First-principles data

crystal & method & remark & hopping diffusion barrier in the easiest direction [eV] & barrier for exchange with a surface atom [eV] \\
\hline
isolated Mo adatom on Cu(100) with 25% Ag in the top layer & r2SCAN+rVV10 & not checked against measurements; the search for paths was incomplete; the adatom is metastable, as it's lower once it enters or rearranges the surface; a saddle lies slightly off the traced path; the added element's arrangement is assumed & 0.401 & 0.686 \\